DFT results

Q: What does DFT-HSE06 give for Si on B's site next to Si on B's site in cubic BAs [F-43m] (in its lowest form at each charge) (remark: not checked against measurements)?
A: The lowest principal value of the force dipole tensor at defect charge q = 0 (positive when it dilates the crystal) is 14.8 eV, the P2 (q = 0), elastic dipole tensor eigenvalue with P1 ≤ P2 ≤ P3 (positive for expansion) is 26.6 eV and the P1 in the 0 charge state (elastic dipole principal values ordered P1 ≥ P2 ≥ P3, positive for dilatation of the crystal) is 28.5 eV.

Q: What does transition-state theory on r²SCAN+rVV10 give for the reaction SiCl3* → SiCl2* + Cl* (decomposition of an adsorbed fragment; the group's Cl moves to a surface Si atom that is two bonds from its site, and its Si atom bonds to a surface Si atom that is bonded to its site) at two neighbouring rebonded atoms at a step's foot (Si-SiCl3 and Si-Cl) on rebonded SB step model of otherwise clean Si(001)-(2 × 1) (cell cross-section 4.73 nm² parallel to the surface) (remark: this method missed its lab check on barriers; a bare dimer is flat rather than buckled in some state; its electronic state is in doubt; the steps were kept buckled, though a level form with spins is lower in some methods)?
A: The decadic logarithm of the kinetic constant for passing over the barrier, k in s⁻¹, at 400 °C is 7.0, the decadic logarithm of the kinetic constant for passing over the barrier, k in s⁻¹, at 600 °C is 8.4, the decadic logarithm of the kinetic constant for passing over the barrier, k in s⁻¹, at 800 °C is 9.3 and the decadic logarithm of the kinetic constant for passing over the barrier, k in s⁻¹, at 1000 °C is 9.9.

Q: What does DFT-HSE06 give for a Mg_Zr-Ti_Zr pair in monoclinic zirconium(IV) oxide (charge -1, spin 1/2, about C1 symmetry, nucleus: Mg with 6 O at 2.10 to 2.27 Å, part of the defect, 2.17 Å from the atom with the most spin) (remark: this charge is never the stable one; the isotropic part lacks core polarization)?
A: The ²⁵Mg HFC principal component Aii (smallest in magnitude) is 1.71 MHz, the ²⁵Mg A-tensor eigenvalue ranked second by absolute value is 2.48 MHz and the principal value of A(²⁵Mg) with the greatest magnitude is 2.49 MHz.

Task: estimate the r²SCAN+rVV10 + harmonic transition-state theory on rescaled rev-vdW-DF2 geometries and vibrations result for outward diffusion of F at the Si-terminated PtSi(011) surface (axes b < a < c, the most weakly bound atom of an adsorbed layer of 5.1 F atoms/nm² (4 per cell), with the others left on the surface, from its most stable site up to 2.37 Å deep to that on the surface) (remark: not checked against measurements; the saddle leads to a state with a displaced host atom).
Answer: log10 k (k in s⁻¹) at 200 °C -6.2, log10 k (k in s⁻¹) at 300 °C -2.9 and log10 k (k in s⁻¹) at 400 °C -0.6

Task: estimate the HSE06 + one-dimensional multiphonon theory result for a Sc_Si-V_Si pair in 4H-carborundum (first defect on the hexagonal (h) and second on the cubic (k) Si site, net magnetic moment 3 μB when the charge is -2 and 2 μB when it is -3) (remark: the same atoms are lower as another defect; the spin is unsure; the pair isn't bound at some charges; from an extrapolated curve; other routes probably dominate; such values missed their lab check badly, and real capture can be far faster).
Answer: electron capture cross-section σn at 300 K via direct multiphonon emission, defect charge q = -2 before capture 4.1e-21 cm², electron capture cross-section σn at 150 K via direct multiphonon emission, defect charge q = -2 before capture 3.5e-22 cm², electron capture cross-section σn at 450 K via direct multiphonon emission, defect charge q = -2 before capture 1.2e-20 cm², electron trapping coefficient at 300 K via direct multiphonon emission, trap charge state -2 prior to capture 8.1e-14 cm³/s and activation energy of the electron capture cross-section near 300 K, charge state -2 0.08 eV

Task: estimate the r²SCAN on HSE06 geometries result for a C_Al-F_O pair in α-aluminum(III) oxide (charge +3, spin 1/2, about C1 symmetry, nucleus: Al with 6 O at 1.83 to 2.00 Å, 1.88 Å from the atom with the most spin) (remark: the isotropic part lacks core polarization).
Answer: a_iso(²⁷Al) -22.2 MHz and ²⁷Al dipolar hyperfine coupling b (A∥ = a_iso + 2b) 0.71 MHz

Task: estimate the ωB97M-V//r²SCAN+rVV10 result for the reaction Hf* + 4 F* + H(Me2amd)(g) → Hf vacancy + HfF3(Me2amd)(g) + HF(g) (Me2amd = N,N'-dimethylacetamidinate) at a top Hf atom (originally bonded to 6 F) on HfF4(-111) (simulation cell with a 1.78 nm² cross-section parallel to the surface) (remark: r2SCAN+rVV10 missed its lab check on which materials etch).
Answer: overall ΔE per removed atom 3.10 eV

Q: What does transition-state theory on RPBE with r²SCAN+rVV10's prefactor give for an adsorbed Au monomer on compressively strained Al(111) (1.5%, biaxial) (remark: not checked against measurements)?
A: The surface-diffusion hop rate per path, lowest-barrier direction, 25 °C is 1.4e+10 s⁻¹ and the surface-diffusion hop rate per path, lowest-barrier direction, 100 °C is 3.6e+10 s⁻¹.

Task: estimate the DFT-r2SCAN result for a Ga atom (neighbours O at 1.80, 1.87, 1.87 and 1.88 Å; nearest metal In at 3.09 Å; 2.67 Å from the defect) at interstitial H (charge +1; as a hydroxyl; nearest metals In at 2.6 Å, Ga at 2.7 Å, In at 2.7 Å, In at 3.3 Å and In at 3.4 Å) in amorphous In-Ga-Zn oxide (In:Ga:Zn = 10:1:1) (remark: not checked against measurements; a learned potential made the glass; includes a lasting rearrangement of the glass; without the cell's charged background, about 0.2 eV higher per unit of positive charge; with the core hole its sign may differ).
Answer: ΔEB(Ga 1s, initial state) with respect to the pristine-film Ga average 0.40 eV and initial-state gallium 1s core-electron binding energy minus that of the same atom without the defect 0.36 eV

Q: What does DD-PBE0 on HSE06 geometries give for a Ga_Si-Li_i pair in α-quartz silicon(IV) oxide (charge +1, spin 1/2, about C1 symmetry, nucleus: O with 1 Si at 1.70 Å and 1 Ga at 1.93 Å, with the most spin) (remark: HSE06, which gave the structure, may spread the hole too far)?
A: The a_iso(¹⁷O) is -66.1 MHz, the anisotropic ¹⁷O hyperfine coupling constant b (A∥ = a + 2b) is -137 MHz, the electric quadrupole interaction constant eQV_zz/h of O-17 is -14.8 MHz and the Voronoi spin population of the atom is 0.916 electrons.

Q: What does r²SCAN-D4//ωB97X-D3(BJ) give for the reactant complex of the gas-phase ligand exchange PtH(CH3)2Cp + AlH3 → PtH2(CH3)Cp + AlH2(CH3) (singlet) (remark: not checked against measurements)?
A: The enthalpy minus the summed enthalpies of the isolated reactants, all at 298 K is -58.9 kJ/mol.

Task: estimate the r²SCAN ΔSCF result for an O atom (neighbours Zn at 1.95 Å (which has 4 O), Zn at 1.98 Å (4 O), In at 2.13 Å (5 O), Zn at 2.21 Å (4 O); 2.35 Å from the defect) at an O vacancy (charge +2; the missing O was bonded to 2 In and 2 Zn; nearest metals In at 2.2 Å, Zn at 2.5 Å, Zn at 2.5 Å, Zn at 2.9 Å and Zn at 3.2 Å) in amorphous mixed oxide of indium, gallium and zinc in the atomic proportions 5:1:6 (remark: not checked against measurements; a learned potential made the glass; includes a lasting rearrangement of the glass; without the cell's charged background, about 0.2 eV higher per unit of positive charge).
Answer: O 1s BE shift vs. mean O BE of the defect-free film 0.91 eV